First-principles data

| compound | symmetry | case | functional | remark | result |
|---|---|---|---|---|---|
| ionizing electron–molecule collision e + Ag(C₂H₄) → C₂H₄ + Ag⁺ + 2e in the gas phase | - | - | r2SCAN-D4//ωB97X-D3(BJ) | not checked against measurements | 0 K thermochemical limit for the reaction 7.97 eV |
| tungstenite (WS₂) | P6₃/mmc, No. 194 | Si_S center | DD-RSH-CAM | - | Si–W nearest-neighbour bond length for charge 0 2.41 Å; displacement of Si from the lattice site in charge state 0 0.05 Å; Si–W nearest-neighbour bond length for charge -2 2.53 Å; displacement of Si from the lattice site in charge state -2 0.22 Å |
| hexagonal La₂O₃ | P3̄m1, No. 164 | Zn_La center, M_tot = 3 μ_B at q = +2, M_tot = 2 μ_B at q = +1 | DD-r2SCAN | the same atoms are lower as another defect; the spin is unsure; from an extrapolated curve; such values missed their lab check | Franck–Condon shift dFC in charge state +2, from the geometry of charge state +1 1.04 eV; SHR in charge state +2, from the geometry of charge state +1 38 |
| substitutional nitrogen impurity (N_O) in amorphous In-Ga-Zn-O of composition In:Ga:Zn = 1:1:2 | - | host O site with Zn/In/Zn/In neighbours originally at 1.98/2.11/2.13/2.21 Å | r²SCAN | a learned potential made the glass; not checked against measurements, and a related check on crystals missed; one site in one model | energy of reaction of ½N₂ with the oxygen vacancy of charge 0 to give a filled site of charge -1 (Fermi level at the bottom of the conduction band, negative if energetically favourable) 0.21 eV; energy of reaction of ½N₂ with the oxygen vacancy of charge +2 to give a filled site of charge -1 (Fermi level at the bottom of the conduction band, negative if energetically favourable) -0.10 eV |
| gaseous HfH(NMe2) | - | name: (dimethylamido)hydridohafnium | ωB97M-V//ωB97X-D3(BJ) | the spin-orbit correction may lower a closed shell slightly too much | singlet–triplet splitting ΔEST (triplet minus singlet, no ZPE) 0.58 eV |
| non-crystalline In–Ga–Zn oxide with [In]:[Ga]:[Zn] = 5:1:6 | - | In atom (bonded to 4 O; 3.19 Å from the defect) at an O vacancy holding two H (charge 0; as two H on metals; the missing O was bonded to 2 In and 1 Ga; nearest metals Ga at 1.8 Å, In at 2.1 Å, Zn at 3.0 Å, In at 3.2 Å and Zn at 3.4 Å) | LAK on r2SCAN geometries | such values missed their lab check, which had only other elements; a learned potential made the glass; includes a lasting rearrangement of the glass | C_Q (e²qQ/h) of ¹¹⁵In -176 MHz |
| the reaction CH3C* → CH3* + C* on Al/Ir-terminated IrAl(110) | - | - | rev-vdW-DF2 | not checked against measurements | ΔE of reaction with adsorbates at infinite separation 1.19 eV |
| Si-terminated PtSi(011) surface with one Si atom at 3.1 Å depth replaced by Mg | - | b < a < c setting | RPBE on rescaled rev-vdW-DF2 geometries | the same calculation in rev-vdW-DF2 missed its lab check on pure metals | Mg_Si defect formation energy with chemical potentials from solid Mg and solid Si -0.54 eV; solute segregation energy (zero at the corresponding site 5.1 Å deep, negative where this site is more stable) -0.12 eV |
| B–O bond cleavage in adsorbed BO, leaving B* and O*, on TaSi₂(101̄2) with Si termination | - | - | optB88-vdW//rev-vdW-DF2 | not checked against measurements; the surface itself rearranges | ΔE of reaction with adsorbates at infinite separation -0.74 eV |
| low quartz (SiO₂) | - | N_O center, charge 0, spin 1/2, about C1 symmetry, nucleus: O with 2 Si at 1.61 to 1.62 Å, 2.74 Å from the atom with the most spin | HSE06 | - | smallest-magnitude principal value of the ¹⁷O hyperfine tensor 1.41 MHz; ¹⁷O A-tensor eigenvalue of intermediate magnitude 1.86 MHz; ¹⁷O principal hyperfine coupling constant (largest in magnitude) -3.74 MHz; core correction A1c to the ¹⁷O Fermi-contact hyperfine coupling 1.28 MHz |
| clean Si(001)-2×1 with rebonded SB steps | - | reaction C2H4(g) → C2H4* (addition to dangling bonds; one C atom bonds to each site) at two neighbouring rebonded atoms at a step's foot (bare Si and bare Si), 4.73 nm² cell | r2SCAN+rVV10 | the steps were kept buckled, though a level form with spins is lower in some methods | zero-point energy correction to the adsorption energy before reaction 0.07 eV |
| the gas-phase reaction ZnH(NEt2) → ZnH + NEt2 | - | - | PBE0-D3(BJ) | not checked against measurements | bond dissociation enthalpy, ΔH_298 283.4 kJ/mol; reaction entropy change at 298 K, 1 bar 164 J/(mol K) |
| gas-phase dissociation AsH2(SMe) → AsH2 + SMe | - | - | PBE0-D3(BJ)//ωB97X-D3(BJ) | not checked against measurements | bond cleavage energy at 0 K 2.45 eV |
| gas-phase reaction Ga(OMe)3 → GaH(OMe)2 + HCHO | - | - | r2SCAN-D4//PBE0-D3(BJ) | not checked against measurements | heat of reaction at 298 K (ΔH, negative if exothermic) 124.8 kJ/mol |
| wurtzite GaN doped with 25% Er on the cation sites | - | zero stress, one Ga₃₆Er₁₂N₄₈ special quasirandom structure (SQS) | r²SCAN | not checked against measurements | static relative permittivity εr normal to c at constant strain 10.76; static relative permittivity εr along c at constant strain 13.05 |
| SiMe2Cl2 adsorbed on bare Rh(111) | - | adsorbed without dissociation, 1.01/nm² | r2SCAN+rVV10 | this method missed its lab check; at best metastable, as a reacted form is lower in r2SCAN+rVV10 | adsorbate binding energy Eb (more negative = stronger binding) -0.88 eV |